Calculated properties

NiPdP (P-62m) by HSE06 => density of states within about 0.2 eV of the Fermi level 0.407 states/eV per atom
SrPdAu4 (F-43m) by PBEsol => density of states within about 0.2 eV of the Fermi level 0.201 states/eV per atom, shear modulus (Hill average) 36.08 GPa, Young's modulus (Hill average) 98.30 GPa, elastic constant C11 159.5 GPa, elastic constant C12 98.76 GPa, elastic constant C44 40.46 GPa